DFT results

[r²SCANh] Bi3InTe6 [R3m]: net moment = 0.00 μB per atom
[DFT-r2SCAN] Sc12Al11SbN24(010) surface [Pm]: surface energy = 1.30 J/m²
[DFT-r2SCAN] CaO2 [Pa-3]: density = 3.02 g/cm³, cohesive energy = 4.68 eV/atom [measured: CaO2 (I4/mmm): density = 3.23 g/cm³]
[DFT-r2SCAN] Ca2Pd3Al [R-3m]: shear modulus = 37 GPa, Young's modulus = 99 GPa
[r²SCAN+rVV10] Na2MnF8 [Pnma] (remark: the magnetic order is undecided): net moment = 0.09 μB per atom
[DFT-r2SCAN] ZrNiSb [Pnma]: bulk modulus = 145 GPa
[an optimally tuned hybrid with spin-orbit coupling] LiCuIn2Te4 [I-4]: theoretical band gap = 1.55 eV
[r²SCAN+rVV10] Ir2S7 [P21/m]: volume = 19.6 Å³ per atom
[an optimally tuned hybrid (PBE-based)] Ca3SbN [Pm-3m]: tuned share of exact exchange at short range = 19.4 %, spread of the Wannier function that it's tuned on = 1.83 Å²
[DFT-r2SCAN] Ba24Te15SO72 [P3m1]: volume = 15.2 Å³ per atom
[DFT-r2SCAN] NbReSi [P-62m]: bulk modulus = 262 GPa
[DFT-r2SCAN] ZrFe2P2 [I4/mmm]: volume = 12.6 Å³ per atom
[r²SCAN+rVV10] AlB2-type HfB2 [P6/mmm], (10-11) surface: surface energy = 3.36 J/m²
[r²SCAN+U] ordered Sr1.875Ca0.125CuIrO6 [I-4]: shear modulus = 53 GPa, Young's modulus = 140 GPa
[r²SCAN+rVV10] In3AsP2 [Cc]: share of the equilibrium shape on its main form of face = 31 %
[DFT-HSE06] CdZn2O3 [Cc]: complexity factor of the electrons in HSE06 = 1, electron mass in HSE06, in the lightest direction = 0.22 mₑ, electron mass in HSE06, in the heaviest direction = 0.22 mₑ, assured complexity factor of the electrons in HSE06 = 1, assured density-of-states mass of the electrons in HSE06 = 0.21 mₑ, least vertical distance from the electrons' band to the next, near its edge, in HSE06, up to 5 eV = 4.69 eV
[DFT-r2SCAN] Sr2Pd6As [Fm-3m]: density = 8.53 g/cm³, energy above competing phases = 7 meV/atom, cohesive energy = 4.11 eV/atom, states at Fermi level = 0.68 per eV per atom
[DFT-HSE06] Ba3CdNb2O9 [P-3m1]: theoretical least direct gap = 4.63 eV
[r²SCAN+rVV10] Pd6AgHg5 [P2/m]: bulk modulus = 142 GPa
[HSE06+D3] kesterite-type Ag2ZnGeSe4: energy of formation = -0.39 eV per atom
[HSE06, as a correction to r²SCAN] CaNdMnTiO6(010) surface [Pc] (remark: the crystal distorts in a learned potential; 4f levels left out): electron affinity by HSE06 = 4.12 eV, ionisation energy by HSE06 = 6.00 eV
[HSE06+D3] SrGa2As2O7 [R32]: energy of formation = -1.93 eV per atom
[DFT-r2SCAN] La2SnO5 [Pnma]: density = 6.04 g/cm³, energy above competing phases = 47 meV/atom, cohesive energy = 6.20 eV/atom
[DFT-r2SCAN] CaFe2O4-type CdRh2O4: net moment = 0.00 μB per atom